Calculated properties

[r2SCAN+rVV10] 3-atom Rh cluster on β-Si3N4(0001) with 6.0 Si-H and 6.0 NH per nm², putative global minimum, including any reaction with the surface (remark: this method missed its lab check; it reacts with the surface, and a lower structure may well be missing): binding energy per atom relative to isolated adatoms (positive = bound) = 0.94 eV, energy per atom above the bulk-metal reference = 1.80 eV, per-atom atomisation energy of the adsorbed cluster into gas-phase atoms, leaving the clean slab = 3.99 eV
[ωB97M-V//r2SCAN+rVV10 with a CCSD(T) cluster correction] chlorine-covered silicon (110) surface, reaction GeH4(g) + Cl* → GeH3* + HCl(g) (exchange with a surface group; the two bonds swap partners) at a surface Si atom, 1.25 nm² supercell (remark: not checked against measurements; includes a rearrangement after desorption; includes the strain of a crowded layer): ΔE‡_overall, largest rise from any state to a subsequent one, desorption step included = 3.68 eV
[r2SCAN+SOC + Boltzmann transport with a constant mean free path] Ca2Cu2Ga (Immm, no. 71), crystal structure from r²SCAN, cell edges a, b, c in order of increasing length (remark: the same calculation in r2SCAN missed its lab check; the mean Hall coefficient's sign depends on the scattering that is assumed; so anisotropic that a polycrystal's value can lie far from the mean): weak-field ordinary Hall coefficient at 295 K with the magnetic field along the a axis = -2.84 ×10⁻¹⁰ m³/C, low-field Hall coefficient R_0 for H ∥ b at T = 295 K = 2.98 ×10⁻¹⁰ m³/C, low-field ordinary Hall coeff. (295 K, B ∥ c, n-type negative) = 3.44 ×10⁻¹⁰ m³/C, orientationally averaged weak-field ordinary Hall coefficient at 295 K = 1.19 ×10⁻¹⁰ m³/C
[HSE] hafnia (Pca21, no. 29), Si_{Hf}–V_{O}, most stable geometry for each charge state (remark: not checked against measurements): change in defect formation energy at -1.5% volumetric strain under hydrostatic deformation, charge state 0 = 8 meV, change in defect formation energy at +1.5% volumetric strain under hydrostatic deformation, charge state 0 = -36 meV, change in defect formation energy at -2% biaxial strain in the (001) plane for charge state 0 = -178 meV, change in defect formation energy at +2% biaxial strain in the (001) plane for charge state 0 = -62 meV, formation energy change ΔE_form of the defect in charge state 0 (uniaxial stress ∥ [100], -1% strain) = 28 meV, formation energy change ΔE_form of the defect in charge state 0 (uniaxial stress ∥ [100], +1% strain) = -43 meV
[transition-state theory on r2SCAN-D4//PBE0-D3(BJ)] gas-phase reaction SiH2Me2 + H2O → SiH2Me(OH) + CH4 (remark: not checked against measurements; the barrier from the reactants' complex may be much higher): log10 of the reaction frequency per molecule (s⁻¹) in 100 Pa of co-reactant at 200 °C = -16.2, log10 of the reaction frequency per molecule (s⁻¹) in 100 Pa of co-reactant at 300 °C = -12.9, log10 of the reaction frequency per molecule (s⁻¹) in 100 Pa of co-reactant at 400 °C = -10.6
[r2SCAN-D4//ωB97X-D3(BJ)] the gas-phase dissociative electron attachment e⁻ + n-C4F9 → CF3CF2CF2CF⁻ + F, parent molecule: nonafluorobutyl radical (remark: not checked against measurements): reaction threshold energy from thermochemistry at 0 K = 2.75 eV
[ωB97M-V//ωB97X-D3(BJ)] gaseous SnH2(C2H4), name: (ethylene)dihydridotin: Sn 5p AO contribution to the excess-electron MO (fragmented anion) = 100 %, root-mean-square radius of the orbital occupied by the excess electron in the dissociated anion = 2.1 angstrom
[ωB97X-D3(BJ)] gaseous NbF5(CO)⁻, doublet, anion of: carbonylpentafluoroniobium: smallest niobium–fluorine internuclear separation (central atom to ligand) = 1.912 angstrom, longest centre–ligand distance r_max(Nb–F) = 1.965 angstrom, Nb–C distance = 2.254 angstrom, smallest C–Nb–F valence angle = 78 °, largest C–Nb–F bond angle = 180 °, smallest angle subtended at niobium by two bonded fluorine atoms = 87 °
[r2SCAN+rVV10 on r2SCAN geometries] added Sr atom in a-SiCN:H (H content 39 at.%), average of the lowest-energy sites of the cells (remark: not checked against measurements; the glass is a bond-switching model; a charge between them is left out, as it didn't stay on the guest): charge-state transition level (2+/0) referenced to the VBM = 1.51 eV
[HSE06 on r2SCAN+rVV10 geometries] monoclinic (P21/c) HfO2 with Se on 6.25% of the anion sites, unstrained Hf32O60Se4 supercell (remark: not checked against measurements): highest occupied level relative to that of the polar Pca2_1 phase, aligned at the anions = -0.85 eV, ΔE_C relative to the polar Pca21 phase (aligned at the anions) = -0.01 eV
[RPBE] B at the Ir(111)/3C-SiC(111) coincidence interface with Si-terminated SiC, 1 solute per 0.77 nm², 4:3 surface unit cell match, twist angle 30°, SiC strain 1.9% and 1.9% (remark: not checked against measurements; an idealized interface, with no sites tried inside the SiC): minimum segregation energy over all sites, relative to an interstitial site in bulk Ir (negative if bound) = -1.05 eV
[scalar-relativistic r2SCAN] an isolated pair of neutral S and Os atoms, lowest electronic state found, classical scattering by the repulsive part of the potential, Os striking S at rest, by laboratory energy (remark: not checked against measurements): S_n at 693 eV = 675 eV Å², S_n at 2080 eV = 1300 eV Å², S_n at 6934 eV = 2330 eV Å², S_n at 20801 eV = 3580 eV Å²
[harmonic transition-state theory on RPBE//rev-vdW-DF2] dissociation of adsorbed cyclo[C(CCH2)CHCH(O)CHCHCH] into cyclo[C(CCH)CHCH(O)CHCHCH]* and H* on Mo(111): log10 of the forward rate constant in s⁻¹ at 200 °C = 9.5, log10 of the forward rate constant in s⁻¹ at 300 °C = 10.2, log10 of the forward rate constant in s⁻¹ at 400 °C = 10.7, log10 of the reverse reaction rate per site in s⁻¹ at unit coverages and 300 °C = 6.5
[a collision-limit estimate on PBE0-D3(BJ)] gas-phase reaction [InI3]2 → 2 InI3 (remark: not checked against measurements): log10 of an upper bound on the high-pressure rate constant in s⁻¹ at 200 °C = 7.4, log10 of an upper bound on the high-pressure rate constant in s⁻¹ at 300 °C = 9.5, log10 of an upper bound on the high-pressure rate constant in s⁻¹ at 400 °C = 10.9
[r2SCAN+rVV10] hydroxylated α-Al2O3(0001) (15.3 bridging OH/nm²), O atom (in C4H10AlO; bonded to C and Al; accepting an H bond from O) of the adsorbed product of the step O-H* + AlMe2(OiPr) → O-AlMe(OiPr)* + CH4, adsorption density 0.73 nm⁻² (remark: the product may have lower forms): r(O-C) = 1.41 angstrom, r(O-Al) = 1.80 angstrom, H···A distance as acceptor A in O–H···A = 1.64 angstrom, Δz above the uppermost heavy atom of the adsorbate-free surface = 2.1 angstrom
[r2SCAN+rVV10] H2S on free-standing monolayer MoS2 with 1/16 of the top-layer S atoms removed, molecularly adsorbed at 0.72 per nm²: Q_Bader(adsorbate), net = -0.25 e, E_vac(after adsorption) − E_vac(before adsorption) = -0.25 eV